Simulation summary

crystal; space group; case; functional; remark; result
polar orthorhombic hafnium oxide; Pca21, orthorhombic; C(O)–C(O) complex, charge +1, at a 4-fold site of O, C1 symmetry, atom: the other of the defect's two C, with 1 C, 4 Hf and 4 O as neighbours; r²SCAN; -; "on-site force constant along the stiffest axis (all other atoms fixed) 57.4 eV/Å²; middle eigenvalue of the on-site force-constant matrix with all other atoms held fixed 16.7 eV/Å²; minimum principal value of the onsite force-constant tensor Φii (all other atoms clamped) 6.12 eV/Å²"
monoclinic gallium oxide; -; Ga(i)–Mg(Ga) complex, charge +1, spin 1/2, on the Ga site with 6 O at a mean 2.00 Å, about C1 symmetry, nucleus: O with 4 Ga at 1.91 to 2.19 Å, 2.92 Å from the atom with the most spin; r2SCAN on HSE06 geometries; this charge is never the stable one; "eQV_zz/h at the ¹⁷O nucleus -2.64 MHz; Voronoi atomic spin population ρ 0.066 electrons"
bond scission of adsorbed CCCH2CH2C(O)O that gives CCCH2CHC(O)O* and H* on iridium (100); -; -; optB88-vdW//rev-vdW-DF2; the same calculation in rev-vdW-DF2 missed its lab check; intrinsic activation energy of the surface step, from the adsorbed reactant 1.12 eV
α-cristobalite SiO2(101) with single silanols (one OH per surface Si) at 4.9 per nm²; -; "reaction O-WCl4* + AlEt3 → O-WEtCl3* + AlEt2Cl (ligand swap with a co-reactant; following O-H* + WCl5 → O-WCl4* + HCl; the grafted W is bonded to one O and one OH of the surface), lateral cell area of 1.63 nm²"; RPBE//r2SCAN+rVV10; "not checked against measurements; a lower path may exist"; "Ea from the adsorbed state -0.02 eV; transition-state energy relative to the separated reactants 0.08 eV; reverse barrier from the adsorbed products 0.75 eV; Ea,overall incl. desorption (largest energy increase from any state to a later one) 0.10 eV"
Ge(111) covered by 1 ML H (one per top Ge atom); -; etch step (*Ge)SiBr3 + Br(g) → *Ge• + SiBr4(g) (Br• breaking the last Si-Ge back bond, from the Si side), A = 1.25 nm² per surface cell; RPBE//r2SCAN+rVV10; "not checked against measurements; its electronic state is in doubt"; E_des(product) -0.22 eV
reactant-side complex on the gas-phase abstraction pathway from Al(C2H5)3 + Cl to Al(CH3CH)(C2H5)2 + HCl; -; spin multiplicity 2; ωB97M-V//ωB97X-D3(BJ); not checked against measurements; ΔH_298 with respect to the isolated reactants -238.1 kJ/mol
β-Si3N4(0001) with OH at 6.0 × 10¹⁴ cm⁻² and NH at 6.0 × 10¹⁴ cm⁻²; -; ordered monolayer of the silanetriol C6H3F5O3Si (O-H* + R-Si(OH)3 → O-Si(OH)2R* + H2O, R = pentafluorophenyl), coverage 2 molecules nm⁻², 1 per surface cell; rev-vdW-DF2; "this kind of calculation missed its lab check; such changes were mostly too negative; the silanes aren't cross-linked"; ΔWF upon coating (vacuum-level offset, band bending not included) -1.22 eV
ordered Hf0.5Zr0.5O2; Pc, monoclinic; Ti(Hf)–N(O) complex, polar orthorhombic phase, Hf and Zr in alternate (001) planes, charge +1, on the O site with 2 Hf at 2.04 to 2.14 Å and 1 Zr at 2.17 Å, atom: O with 1 N at 1.51 Å, 1 Ti at 1.92 Å and 1 Zr at 2.24 Å, 1.5 Å from the defect; r²SCAN; -; "O Bader charge q (ground state) -0.88 e; shift in the QTAIM atomic charge of O from its value in the defect-free crystal 0.44 e"